hexagonal La3CuGeSe7 [P6_3], at T = 600 K / r2SCAN+rVV10 / median free path (heat carriers) 20 nm / median speed (heat carriers) 2.1 km/s / median lifetime (heat carriers) 9.8 ps
Sr3P6O6N8 [P-3], at 600 K / r2SCAN meta-GGA / median free path (heat carriers) 2.5 nm / median speed (heat carriers) 2.5 km/s / median lifetime (heat carriers) 1.5 ps
orthorhombic K2CuVS4 [Fddd], at T = 300 K / r2SCAN+rVV10 / median free path (heat carriers) 8.6 nm / median speed (heat carriers) 2.1 km/s / median lifetime (heat carriers) 4.4 ps
Sr2Zr3O8 [C2/m], at 600 K / r2SCAN meta-GGA / median free path (heat carriers) 23 nm / median speed (heat carriers) 3.0 km/s / median lifetime (heat carriers) 7.0 ps